At the r2SCAN+rVV10 level, Fd-3m LiGa(100) on Pnma BiCuS2(001) shows a shortest distance across of 2.30 Å and an interface dipole of -1.20 eV.
According to r2SCAN+rVV10, P21/c Co2Al9(101) on R-3m SmSI(0001) has a shortest distance across of 2.70 Å and an interface dipole of 0.301 eV.
At the r2SCAN+rVV10 level, R-3m PdCoO2(0001) on P4/nmm TmOI(001), lattice match 2 shows a shortest distance across of 2.55 Å and an interface dipole of 0.878 eV.
According to r2SCAN+rVV10, Fm-3m Al(111) on F-43m ScNiSb(110) has a shortest distance across of 2.38 Å and an interface dipole of 0.241 eV.
According to r2SCAN+rVV10, Fm-3m LaTe(100) on I-42m Cu2ZnGeSe4(001) has a shortest distance across of 2.67 Å and an interface dipole of -1.61 eV.
According to r2SCAN+rVV10, R-3m Y2C(0001) on Fm-3m ZrO2(111) has a shortest distance across of 2.59 Å and an interface dipole of 0.792 eV.
At the r2SCAN+rVV10 level, P63/mmc MnAs(10-10) on Pbam Bi2Al4O9(010) shows a shortest distance across of 2.87 Å and an interface dipole of 0.793 eV.
According to r2SCAN+rVV10, Pm-3m LuMg(100) on I-42d ZnGeAs2(100), lattice match 2 has a shortest distance across of 2.59 Å and an interface dipole of -1.27 eV.
According to r2SCAN+rVV10, Pm-3m CoAl(100) on Ia-3 Dy2O3(110) has a shortest distance across of 1.94 Å and an interface dipole of 2.09 eV.
According to r2SCAN+rVV10, Pm-3m NiAl(110) on Ia-3 La2O3(110) has a shortest distance across of 1.85 Å and an interface dipole of 3.51 eV.
At the r2SCAN+rVV10 level, Fm-3m Ag(111) on Cmce FeSi2(201) shows a shortest distance across of 2.41 Å and an interface dipole of -0.0597 eV.
According to r2SCAN+rVV10, Fm-3m Ni(110) on Pm-3m CsCl(110), lattice match 2 has a shortest distance across of 2.48 Å and an interface dipole of 2.21 eV.
According to r2SCAN+rVV10, P63/mmc Ti2InN(10-10) on P3121 Te(10-10) has a shortest distance across of 2.59 Å and an interface dipole of -0.816 eV.
At the r2SCAN+rVV10 level, R-3m Sb(0001) on R-3m RbLaS2(0001) shows a shortest distance across of 3.88 Å and an interface dipole of 1.75 eV.
At the r2SCAN+rVV10 level, Pm-3m YPd3(110) on F-43m BP(110) shows a shortest distance across of 2.18 Å and an interface dipole of -1.00 eV.
According to r2SCAN+rVV10, Fm-3m Pd(111) on Pca21 ZrO2(110) has a shortest distance across of 2.06 Å and an interface dipole of 1.10 eV.